First-principles data

Formula  Case  Method  Remark  Peak total electron-impact ionisation cross-section [Å²]
gaseous MgCpH  name: (cyclopentadienyl)hydridomagnesium  binary-encounter-Bethe (BEB) theory on G0W0 levels//ωB97X-D3(BJ)  this method missed its lab check  15.0